DFT results

With r²SCAN, we obtain for the (100) TiAgIn surface (space group C2/m, no. 12) (14.3 Å thick film) an electron work function of 4.1 eV.
With r²SCAN+rVV10, we obtain for the (101) TiTa2Ru5Al2 surface (space group P4/mmm, no. 123) (12.1 Å thick film) an electron work function of 4.1 eV.
With PBEsol+SOC, we obtain for the (100) D022 VPd3 surface (3.8 Å thick film) (remark: not the ground state) an electron work function of 5.0 eV.
With vdW-DF3-opt2, we obtain for the (100) PtTe5 surface (space group P2/m, no. 10) (10.2 Å thick film) an electron work function of 5.0 eV.
With optPBE-vdW, we obtain for a (100) film of Ca2CuFeO3S (about 8 Å thick, with Co for the outermost Fe) an electron work function of 4.3 eV.
With LDA, we obtain for the (110) BaSrAl2 surface (space group Cmcm, no. 63) (8.8 Å thick film) an electron work function of 2.2 eV.
Calculations on the (10-11) Ir3Zn2 surface (space group R-3m, no. 166) (7.1 Å thick film) with optB88-vdW yield an electron work function of 5.1 eV.
With r²SCAN+D3(BJ), we obtain for the (010) Ta3W2C5 surface (space group Immm, no. 71) (4.4 Å thick film) an electron work function of 3.5 eV.